Computed values

| compound | space group | case | functional | remark | result |
|---|---|---|---|---|---|
| orthorhombic calcium vanadium antimonide (CaV3Sb4) | Fmmm, no. 69 | cobalt dissolved at low concentration | r2SCAN meta-GGA | it replaces V; with a chemical potential of -0.47 eV for the replaced atom | heat of solution from its element 0.33 eV |
| monoclinic Cu2B2SeS3 | C2, no. 5 | Si on the B site (Si_B) | r2SCAN with HSE06 band edges | - | transition level above valence band (+1/-1) 2.03 eV; transition level below conduction band (+1/-1) 0.54 eV |
| calcite-type chromium borate | - | - | r2SCAN+U | - | magnetic moment 0.60 μB per atom |
| (1 1 0) tetragonal Al2MgSiN4 surface | I-42m, no. 121 | N termination above 2 Al, from the bulk band edges | HSE06 hybrid DFT | - | electron affinity 2.56 eV |